Simulation summary

crystal; symmetry; case; theory; result
Hf3MoC3N; Amm2; -; PET-MAD-S 1.6 (machine-learned potential); volume 11.7 Å³/atom
Nb2Fe7; C2/m; on the lattice of Hf2Fe7; DFT-r2SCAN; "density of states within about 0.2 eV of the Fermi level 0.854 states/eV per atom; spin polarisation near the Fermi level -29.00 %; largest spin moment on one atom 2.576 μB"
TaCo2; Fd-3m; +1.5% biaxial strain in the (001) plane; MS0; magnetic moment 0.90 μB/atom
cadmium dolomite (CdMgC2O6); -; -; DFT-PBEsol; electron effective mass 0.92 m_e